Calculated properties

r2SCAN with independent particles and HSE06's gap, at 589 nm predicts that LaAl(BO3)2 (R-3) (gap: HSE06, wavelength: 589, thickness: 500) has a refractive index at 589 nm of 1.75 and a birefringence Δn at 589 nm of 0.054.